Computed values

According to HSE06 ΔSCF on r2SCAN+rVV10 geometries, an O atom (in C4H12NO3Si; bonded to O and Si) of the adsorbed product of the step O-SiMe2(NMe2)* + O3 → O-SiMe(NMe2)(OOOMe)* (earlier: SiMe2(NMe2)2 binds at O-H and loses NMe2 as HNMe2) on α-cristobalite SiO₂ (101) with silanol number α_OH = 4.9 nm⁻² (single silanols) (surface coverage 0.61 nm⁻²) (remark: not checked against measurements; the product may have lower forms; less sure, as electrons probably drifted into a level that the hole pulls down) has a core-level O 1s binding-energy shift (relative to O bonded to O in gaseous O3) of -3.75 eV. According to r2SCAN ΔSCF on HSE06 geometries, an O atom (bonded to 3 Al at 1.73 to 1.83 Å; 4.3 Å from the defect's centre; 3.1 Å into the amorphous Al2O3 from the interface) at an O vacancy (charge 0; 0.5 Å into the amorphous Al2O3 from the interface) in a stack of amorphous ZrO2 on amorphous Al2O3 (remark: atoms' shifts narrowly missed their lab check; one small model of the interface; includes this model's interface dipole) has a core-level O 1s binding-energy shift (relative to the mean line inside the amorphous ZrO2 without the defect) of 0.62 eV. At the HSE06 ΔSCF level, an O atom (bonded to 2 Si at 1.61 to 1.62 Å with an angle of 141°; 2.0 Å from the defect's centre; 1.8 Å into the amorphous SiO2 from the interface) at a Si dangling bond (backed by two O and one Si) with added F (charge 0; 1.7 Å into the amorphous SiO2 from the interface) in a stack of SiO₂ on (110)-oriented Si (remark: atoms' shifts narrowly missed their lab check; one small model of the interface) shows a core-level O 1s binding-energy shift (relative to the same atom without the defect) of 0.21 eV. According to HSE06 ΔSCF, an O atom (bonded to 2 Hf at 2.01 to 2.04 Å and 1 Zn at 2.08 Å; 4.9 Å from the defect's centre; 1.4 Å into the amorphous HfO2 from the interface) at an O vacancy (charge 0; 4.4 Å into the amorphous HfO2 from the interface) in a stack of HfO₂ on In₃GaZn₂O₈ (both amorphous) (remark: atoms' shifts narrowly missed their lab check; one small model of the interface) has a core-level O 1s binding-energy shift (relative to the mean line inside the amorphous HfO2 without the defect) of -0.78 eV. According to r2SCAN ΔSCF, an O atom (of a hydroxyl; neighbours In at 2.01 Å (which has 5 O), In at 2.16 Å (6 O), In at 2.49 Å (5 O); H at 1.043 Å; 1.04 Å from the defect) at interstitial H (charge +1; as a hydroxyl; nearest metals In at 2.5 Å, In at 2.6 Å, In at 2.6 Å, In at 2.7 Å and In at 3.2 Å) in amorphous 10:1:1 indium-gallium-zinc oxide (remark: a learned potential made the glass; without the cell's charged background, about 0.2 eV higher per unit of positive charge) has a core-level O 1s binding-energy shift (relative to its element's mean in the defect-free film) of 1.29 eV. At the HSE06 ΔSCF on r2SCAN geometries level, an O atom (neighbours Ga at 1.82 Å (which has 4 O), Ga at 1.91 Å (4 O), Ga at 1.92 Å (4 O); 1.72 Å from the defect) at an O vacancy (charge +2; the missing O was bonded to 2 Ga and 1 Zn; nearest metals Ga at 1.8 Å, Zn at 2.3 Å, Ga at 2.4 Å, Ga at 3.1 Å and Ga at 3.1 Å) in amorphous Ga-Zn mixed oxide with a molar Ga-to-Zn ratio of 2:1 (remark: not checked against measurements; a learned potential made the glass; without the cell's charged background, about 0.2 eV higher per unit of positive charge) shows a core-level O 1s binding-energy shift (relative to its element's mean in the defect-free film) of 0.98 eV. According to r2SCAN ΔSCF, an O atom (neighbours Ga at 1.85 Å (which has 4 O), Zn at 2.03 Å (4 O), Zn at 2.04 Å (4 O), Zn at 2.07 Å (5 O)) in amorphous Ga-Zn mixed oxide with a molar Ga-to-Zn ratio of 1:1 (quenched structure 8, no defects) (remark: not checked against measurements; a learned potential made the glass) has a core-level O 1s binding-energy shift (relative to its element's mean in the defect-free film) of 0.05 eV. At the LAK ΔSCF on r2SCAN geometries level, an O atom (neighbours Zn at 1.99 Å (which has 4 O), In at 2.09 Å (6 O), In at 2.11 Å (5 O), In at 2.43 Å (6 O)) in amorphous In-Zn mixed oxide with a molar In-to-Zn ratio of 1:2 (quenched structure 7, no defects) (remark: not checked against measurements; a learned potential made the glass) shows a core-level O 1s binding-energy shift (relative to its element's mean in the defect-free film) of -0.18 eV. At the HSE06 ΔSCF level, an O atom (bonded to 1 Si at 1.69 Å and 2 Hf at 1.99 to 2.32 Å; 2.0 Å from the defect's centre; 0.3 Å into the amorphous SiO2 from the SiO2/HfO2 interface nearest the channel's upper face) at an O vacancy (charge 0; 0.5 Å into the amorphous SiO2 from the SiO2/HfO2 interface nearest the channel's upper face) in a stack of Si(001)/SiO₂/HfO₂ stack (remark: atoms' shifts narrowly missed their lab check; one small model of the interface; a final state kept from drawing electrons into an empty level) shows a core-level O 1s binding-energy shift (relative to the same atom without the defect) of 0.47 eV. At the PBEsol ΔSCF on HSE06 geometries level, an O atom (bonded to 2 Si at 1.62 to 1.64 Å and 1 In at 2.48 Å; 5.0 Å from the defect's centre; 0.5 Å into the amorphous SiO2 from the interface) at an O vacancy (charge 0; 2.9 Å into the amorphous SiO2 from the interface) in a stack of a-SiO₂/a-InGaZnO₄ stack (model 2) (remark: atoms' shifts narrowly missed their lab check; one small model of the interface; includes a wider rearrangement of the stack; atoms move off their sites; the carrier is trapped on other atoms nearby; not converged with the cell's size) shows a core-level O 1s binding-energy shift (relative to the same atom without the defect) of 1.72 eV and an initial-state part of the O 1s shift (relative to the same atom without the defect) of 1.04 eV. According to r2SCAN ΔSCF, a nearest-neighbor Zn_In–Si_In pair in bixbyite indium sesquioxide (charge 0, on the In site with 6 O at 2.13 to 2.23 Å, atom: O with 1 Si at 1.65 Å and 2 In at 2.33 Å, 1.7 Å from the defect) (remark: such values missed their lab check) has a core-level O 1s binding-energy shift (relative to the perfect crystal) of 0.15 eV, an initial-state part of the O 1s shift (relative to the perfect crystal) of -0.34 eV and a final-state (screening) part of the O 1s shift (relative to the perfect crystal) of 0.49 eV. At the PBEsol ΔSCF on r2SCAN geometries level, a nearest-neighbor F_O–Ca_Ga pair in β-gallia (charge 0, on the O site with 3 Ga at 1.84 to 1.94 Å and the Ga site with 6 O at 1.94 to 2.07 Å, atom: O with 2 Ga at 1.79 to 1.80 Å and 1 Ca at 2.15 Å, 2.1 Å from the defect) (remark: such values missed their lab check) shows a core-level O 1s binding-energy shift (relative to the same site in the perfect crystal) of -0.69 eV and a core-level O 1s binding-energy shift (relative to the mean over O's sites in the perfect crystal) of -0.58 eV. According to PBEsol ΔSCF on r2SCAN geometries, Sc on Hf's site next to Y on Hf's site in HfZrO4 (Pc) (polar orthorhombic phase, Hf and Zr in alternate (001) planes, charge 0, atom: O with 2 Zr at 2.07 to 2.20 Å, 1 Sc at 2.09 Å and 1 Y at 2.30 Å, 2.1 Å from the defect) (remark: such values missed their lab check) has a core-level O 1s binding-energy shift (relative to the same site in the perfect crystal) of -0.42 eV and a core-level O 1s binding-energy shift (relative to the mean over O's sites in the perfect crystal) of -0.19 eV. According to PBEsol ΔSCF on r2SCAN geometries, the point defect Cu_Y in cubic yttrium(III) oxide (charge -2, on the Y site with 6 O at 2.25 to 2.33 Å, atom: O with 1 Cu at 1.90 Å and 3 Y at 2.24 to 2.33 Å, 1.9 Å from the defect) (remark: such values missed their lab check) has a core-level O 1s binding-energy shift (relative to the perfect crystal) of -0.32 eV. At the r2SCAN ΔSCF on r2SCAN+rVV10 geometries level, an O atom (bonded to C, and to Hf of the surface; O-C 1.27 Å, O-surface Hf 2.26 Å) of intact adsorbed Co(CO)3(NO) on hydroxylated monoclinic HfO2(-111), with 2.3 terminal OH and 2.3 bridging OH per nm² (coverage 0.76 per nm²) (remark: not checked against measurements; a bond of the surface opens) shows a core-level O 1s binding-energy shift (relative to O bonded to C in gaseous Co(CO)3(NO)) of -3.50 eV, an initial-state part of the O 1s shift (relative to O bonded to C in gaseous Co(CO)3(NO)) of -2.00 eV and a final-state (screening) part of the O 1s shift (relative to O bonded to C in gaseous Co(CO)3(NO)) of -1.50 eV. At the PBEsol ΔSCF on r2SCAN geometries level, F on O's site next to Y on Al's site in alpha-Al2O3 (R-3c) (charge +1, atom: O with 3 Al at 1.84 to 1.94 Å and 1 Y at 2.28 Å, 2.3 Å from the defect) (remark: such values missed their lab check) shows a core-level O 1s binding-energy shift (relative to the perfect crystal) of 0.17 eV. According to HSE06 ΔSCF, an O atom (bonded to 2 Si at 1.62 to 1.68 Å with an angle of 132°; 3.5 Å from the defect's centre; 0.8 Å into the amorphous SiO2 from the Si/SiO2 interface at the channel's upper face) at a Si dangling bond (backed by three Si) (charge -1; 0.2 Å into the Si from the Si/SiO2 interface at the channel's upper face) in a stack of Si(001)/SiO₂/Al₂O₃ stack (remark: atoms' shifts narrowly missed their lab check; one small model of the interface) has a core-level O 1s binding-energy shift (relative to the same atom without the defect) of -0.61 eV. At the LAK ΔSCF on r2SCAN geometries level, an O atom (neighbours In at 2.05 Å (which has 5 O), In at 2.09 Å (6 O), In at 2.19 Å (6 O); 2.94 Å from the defect) at an O vacancy (charge 0; the missing O was bonded to 1 In, 2 Ga and 1 Zn; nearest metals Ga at 1.6 Å, Ga at 1.6 Å, In at 2.2 Å, Zn at 2.4 Å and In at 3.7 Å) in amorphous 2:1:1 indium-gallium-zinc oxide (remark: not checked against measurements; a learned potential made the glass) shows a core-level O 1s binding-energy shift (relative to its element's mean in the defect-free film) of -0.10 eV. According to LAK ΔSCF on r2SCAN geometries, an O atom (bonded to 1 Si at 1.60 Å and 1 Ti at 1.82 Å with an angle of 155°; bonded to the added Ti; 3.8 Å into the amorphous SiO2 from the electrode's outer plane) at Ti on Si's site (2.6 Å into the amorphous SiO2 from the electrode's outer plane) in a stack of amorphous SiO₂ film with Ru(0001) top and bottom electrodes and 1.1 × 10¹⁴ cm⁻² of extra oxygen (remark: atoms' shifts narrowly missed their lab check; one small model of the interface; the shift's zero is unsure by a few tenths of an eV) has a core-level O 1s binding-energy shift (relative to the mean line 3 to 5.5 Å from the metal in the amorphous SiO2 without the defect) of -1.48 eV. At the HSE06 ΔSCF on r2SCAN geometries level, an O atom (neighbours Ga at 1.87 Å (which has 4 O), Zn at 2.01 Å (4 O), Zn at 2.01 Å (3 O), Zn at 2.02 Å (4 O); 2.73 Å from the defect) at interstitial H (charge -1; as H on metal; nearest metals Zn at 1.6 Å, In at 2.6 Å, Zn at 2.7 Å, Ga at 3.1 Å and Zn at 3.1 Å) in amorphous 5:1:6 indium-gallium-zinc oxide (remark: not checked against measurements; a learned potential made the glass; usually not the lowest form at this charge; includes a lasting rearrangement of the glass; without the cell's charged background, about 0.2 eV higher per unit of positive charge) shows a core-level O 1s binding-energy shift (relative to its element's mean in the defect-free film) of 0.65 eV. According to r2SCAN ΔSCF on HSE06 geometries, an O atom (bonded to 1 H at 0.98 Å and 2 Hf at 2.09 to 2.31 Å; bonded to the added H; 4.1 Å into the amorphous HfO2 from the interface) at an O vacancy with added 2 H (charge +4; 5.3 Å into the amorphous HfO2 from the interface) in a stack of HfO₂ on InGaZnO₄ (both amorphous) (remark: atoms' shifts narrowly missed their lab check; one small model of the interface; includes a wider rearrangement of the stack; the passivant doesn't stay bonded at the defect) has a core-level O 1s binding-energy shift (relative to the mean line inside the amorphous HfO2 without the defect) of 1.95 eV. At the PBEsol ΔSCF on HSE06 geometries level, an O atom (bonded to 1 C at 1.42 Å and 1 Si at 1.62 Å with an angle of 138°; 3.0 Å from the defect's centre; 0.6 Å into the amorphous SiO2 from the interface at the C face (000-1) of 4H-SiC) at interstitial H (charge +1; 0.2 Å into the amorphous SiO2 from the interface at the C face (000-1) of 4H-SiC) in a stack of nitrided SiO₂/4H-SiC (polar faces) (remark: atoms' shifts narrowly missed their lab check; one small model of the interface) shows a core-level O 1s binding-energy shift (relative to the mean line inside the amorphous SiO2 without the defect) of 0.19 eV, an initial-state part of the O 1s shift (relative to the mean line inside the amorphous SiO2 without the defect) of 0.99 eV and a final-state (screening) part of the O 1s shift (relative to the mean line inside the amorphous SiO2 without the defect) of -0.80 eV. According to r2SCAN ΔSCF on HSE06 geometries, an O atom (bonded to 1 S at 1.67 Å and 2 Al at 1.93 to 1.99 Å; bonded to the added S; 0.1 Å into the amorphous InGa3Zn2O8 from the interface) at an O vacancy with added S (charge +2; 1.4 Å into the amorphous InGa3Zn2O8 from the interface) in a stack of Al₂O₃ on InGa₃Zn₂O₈ (both amorphous) (remark: atoms' shifts narrowly missed their lab check; one small model of the interface; includes a wider rearrangement of the stack; an unsure alignment; atoms move off their sites) has a core-level O 1s binding-energy shift (relative to the same atom without the defect) of 2.67 eV. According to HSE06 ΔSCF, an O atom (bonded to 3 Al at 1.78 to 1.89 Å; 2.9 Å from the defect's centre; 5.3 Å into the amorphous Al2O3 from the other interface) at an O vacancy with added Cl (charge +1; 5.2 Å into the amorphous Al2O3 from the interface) in a stack of Al₂O₃ on InGaZnO₄ (both amorphous) (remark: atoms' shifts narrowly missed their lab check; one small model of the interface) has a core-level O 1s binding-energy shift (relative to the same atom without the defect) of 0.73 eV.